PBEsol on HSE06 geometries run on 4H-silicon carbide, chromium atom occupying a silicon lattice site, 4H polytype, charge +1, spin 1/2, on the hexagonal site of Si, about C1 symmetry, nucleus: Cr with 4 C at 1.89 to 1.90 Å, part of the defect and with the most spin (remark: transition-metal guests' couplings missed their lab check; the orbital term is left out, and may be large) finished: ⁵³Cr isotropic hyperfine parameter a = 17.4 MHz, anisotropic hyperfine constant b of ⁵³Cr (A∥ = a + 2b) = 15.0 MHz